Simulation summary

monoclinic Mn₂O₃ [C2/c, No. 15]; r2SCAN+rVV10; enthalpy of formation -2.1 eV atom⁻¹ [measured: Mn2O3 (phase not stated): formation enthalpy -971 kJ/mol, or -2.01 eV/atom (298 K)]
rhombohedral LiSc₂NbO₆ [R3, No. 146]; r2SCANh; magnetic moment 0.0 μ_B/atom
perovskite KNiF₃; r2SCAN linear response; magnon bandwidth from linear-response theory 112 meV; paramagnetic Curie temperature θp from linear-response theory -414 K; spin-wave speed c from linear-response exchange parameters 39.2 km s⁻¹ [measured: Curie-Weiss temperature -851 K (fit above 650 K)]
rhombohedral RhSiTe₃ [R3̄, No. 148]; r2SCAN+rVV10; magnetic moment 0.0 μ_B/atom